How well do first-principles methods describe gamma-MnS (P63mc)?

### Curie-Weiss temperature
| source | value | notes |
|---|---|---|
| expt. | -938 K | γ |
| r²SCAN+rVV10 fit to orders | -1285 K | calculated |
| r2SCAN meta-GGA | -937 K | calculated |